Calculations on MgSc2Al (Fm-3m) with r2SCAN yield a mass per unit volume of 2.821 g/cc, an average nearest-neighbor distance of 3.000 Å, a cell parameter a of 6.927 Å and a ⟨d_NN⟩ (Sc site, 8-fold coordination) of 3.000 Å.